First-principles data

Compound & System & Functional & Remark & Attacked-P Bader charge [e] & Bader charge of the double-bond O [e] & Bader charge of the oxygen from the molecule [e] & AIM charge on the hydrogen atom being transferred [e] \\
\hline
borophosphosilicate glass with three B and two P to 14 Si (modelled as Si28B6P4O75) & reaction P=O + H2O → P(OH)-OH of one molecule with one P=O bond, at one 1.45 Å bond picked for a low transition state, with the attacked P bonded to 4 O, and the double bond's O to 1 P, with the molecule beside it, before it reacts & r2SCAN+rVV10 & the glass is a bond-switching model; other bonds change too & 3.80 & -1.46 & -1.40 & 0.68 \\